DFT results

PET-OMat-S (machine-learned potential) gives Ga₄InAs₃P₂ (R3m, no. 160) a second-order elastic constant C44 of 32.45 GPa, a polycrystalline Poisson's ratio ν (Hill average) of 0.253, an empirical Vickers hardness estimate of 5.521 GPa, a vL (polycrystal) of 4.818 km/s, a transverse acoustic velocity vT in polycrystalline form of 2.770 km/s and a θD from elastic constants of 318.8 K.